DFT results

Calculations on the reaction RuO2* → RuO* + O* on Ru(0001) precovered with 5.9 N per nm² (1.02 nm² cell) with r²SCAN+rVV10//rev-vdW-DF2 (remark: the same calculation in rev-vdW-DF2 missed its lab check on clean surfaces' barriers) yield an E$_{a}$ from the adsorbed reactant of 0.51 eV, a reverse barrier height, E$_{b}$,rev, from products at infinite separation on the surface of 0.95 eV and a transition-state destabilization relative to the clean surface, both energies referenced to the gas (positive = less stable) of 1.44 eV.

Calculations on Ir(C$_{2}$H$_{4}$)(CO)$_{3}$* → Ir(CO)$_{3}$* + C$_{2}$H$_{4}$* on Ir(111) with rev-vdW-DF2 (remark: this method missed its lab check; a ligand is bound by another atom than usual; an earlier saddle may be higher) yield an E$_{a}$ from the adsorbed reactant of 1.06 eV.